Computed values

When the reaction Mo(acac)3(g) + 3/4 (CH3)3CNH2(g) → Mo(s) + 3/4 CH3CN(g) + 27/4 C2H4(g) + 3 CO2(g) (acac: acetylacetonate) is calculated with optB88-vdW//rev-vdW-DF2 (remark: this method missed its lab check, putting depositions too far uphill), the reaction energy without zero-point or thermal corrections is 6.92 eV, the Gibbs free energy change at 200 °C for gaseous reactants and products each at 1 bar is -0.26 eV, the Gibbs free energy change at 300 °C for gaseous reactants and products each at 1 bar is -1.62 eV and the Gibbs free energy change at 400 °C for gaseous reactants and products each at 1 bar is -2.95 eV.